## Nb₆AuAl (Pm3̄, no. 200)
DFT (r2SCAN) results
remark: the magnetic order is undecided
maximum on-site magnetic moment: 0.18 Bohr magnetons
saturation magnetization: 0.16 T
absolute DOS spin polarization at E_F: 4 %
FM stabilisation energy against the most favourable competing order: 3 meV per magnetic atom

## BiHF₆ (P1̄, no. 2)
r2SCAN+rVV10 results
V/N: 13 Å³ per atom